First-principles data

Task: estimate the r²SCAN+rVV10 result for SrLa<sub>5</sub>Se<sub>8</sub> (I-4).
Answer: ħω_p 1.41 eV, root mean square (RMS) electron velocity on the Fermi surface 1.76 ×10⁵ m/s, bulk resistivity × electron mean free path 45.6 ×10⁻¹⁶ Ω m², minimum plasma frequency 1.35 eV, ħω_p (max) 1.51 eV and best-axis ρλ 41.9 ×10⁻¹⁶ Ω m²

Task: estimate the r²SCAN+rVV10 result for ThReI (R-3m).
Answer: ε<sub>1</sub> at 633 nm 10 and imaginary part of the dielectric function at 633 nm 9.6

Q: What does r²SCAN give for K<sub>3</sub>ScNp<sub>2</sub>O<sub>9</sub> (P-3m1)?
A: The m<sub>e</sub>* is 4.70 m₀.

Task: estimate the r²SCAN result for CeNbGe3 (P63/mmc).
Answer: average QTAIM atomic volume of Ce 20.9 Å^3, average QTAIM atomic volume of Nb 15.9 Å^3 and average QTAIM atomic volume of Ge 21.7 Å^3

Q: What does r²SCAN give for Sr2CaPd4As3 (P-4m2)?
A: The E<sub>f</sub> is -0.89 eV/atom.

Task: estimate the r²SCAN+rVV10 result for RaTe2 (C2/c).
Answer: effective electron mass in the a direction 0.072 m₀, electron effective mass along the b axis 0.29 m₀ and m<sub>e</sub>* (⊥ ab) 5.0 m₀

Q: What does r²SCAN+rVV10 shifted to the HSE06 gap give for Rb2UTe3 (C2/m)?
A: The refractive index in the long-wavelength limit is 2.34, the ε<sub>inf</sub> is 5.45, the refractive index at 589 nm is 2.56, the birefringence in the long-wavelength limit is 0.152, the double refraction for 589 nm light is 0.198 and the direct absorption edge (α = 1 μm⁻¹) is 2.01 eV.

Q: What does r²SCAN give for AgCr5S8 (P21/m)?
A: The volume is 18.2 A^3/atom.

Q: What does r²SCAN give for Zn<sub>6</sub>InGa<sub>8</sub> (R-3)?
A: The ρ is 6.68 g/cm^3.

Q: What does r²SCAN+rVV10 give for C<sub>16</sub>H<sub>18</sub>Cu<sub>3</sub>N<sub>2</sub>O<sub>18</sub>P<sub>4</sub> (P-1)?
A: The NN Cu–O separation is 1.90 Å.

Task: estimate the r²SCAN result for CaYAl (P63/mmc).
Answer: free-carrier plasma energy without interband screening 1.66 eV, minimum unscreened ħω_p over polarizations 1.48 eV, lowest plasmon energy 5.65 eV, plasmonic figure of merit −ε′/ε″ at 633 nm 0.39, α<sub>s</sub> (opaque sample) 44 % and luminous transmittance of a 10 nm thick film 35 %

Q: What does r²SCAN+U give for MgCrSF5 (P-1)?
A: The stiffness matrix element C<sub>45</sub> is 0.1 GPa, the stiffness matrix element C<sub>46</sub> is -0.8 GPa and the stiffness matrix element C<sub>56</sub> is 8.2 GPa.

Task: estimate the r²SCAN result for TaNbB<sub>2</sub> (Amm2).
Answer: ρλ product along the least favorable axis 19.3 ×10⁻¹⁶ Ω m²

Q: What does r²SCAN give for MgPdPt<sub>14</sub> (P4/mmm)?
A: The Pd 4d PDOS at E<sub>F</sub> (states/eV/Pd atom) is 1.58 and the Pt 5d PDOS at E<sub>F</sub> (states/eV/Pt atom) is 1.49.

Q: What does r²SCAN give for PdGeSb (P2<sub>1</sub>/c)?
A: The interband ε<sub>2</sub> at 0.5 eV is 35, the interband ε<sub>2</sub> at 0.75 eV is 35, the interband ε<sub>2</sub> at 1 eV is 35, the interband ε<sub>2</sub> at 1.25 eV is 34, the interband ε<sub>2</sub> at 1.5 eV is 32 and the interband ε<sub>2</sub> at 2 eV is 36.

Task: estimate the r²SCAN result for W<sub>2</sub>Rh<sub>5</sub>Ir (Amm2) (remark: metallic, and in good metals electrons carry most of the heat).
Answer: Pugh's ratio B/G 2.07, longitudinal sound velocity 5.81 km s⁻¹, transverse sound velocity 3.15 km s⁻¹, average speed of sound 3.52 km s⁻¹, Debye temperature 433 K and minimum lattice thermal conductivity 1.2 W/m-K